Calculated properties

| crystal | space group | theory | calculated width of the largest electronic gap close to EF [eV] | calculated occupied-unoccupied gap [eV] |
|---|---|---|---|---|
| SbTeBr | P3m1 | LDA | 0.674 | 0.674 |